According to SevenNet-0 (machine-learned potential), Mn2NiCuBi2 (P-4m2) has a cell volume per atom of 20 Å³ per atom.
According to PET-OMAD-S+D3(BJ) (machine-learned potential), RbLiSe<sub>2</sub> (P6<sub>3</sub>/mmc) has a cell volume per atom of 26 Å³ per atom.
According to PET-OMat-S (machine-learned potential), Sn<sub>2</sub>SiGeC<sub>4</sub> (P3m1) (SL with (m, n) = (2, 2)) has a cell volume per atom of 14 Å³ per atom.
At the SevenNet-0 (machine-learned potential) level, MoWO<sub>6</sub> (P4mm) (SL with (m, n) = (1, 1)) shows a cell volume per atom of 15 Å³ per atom.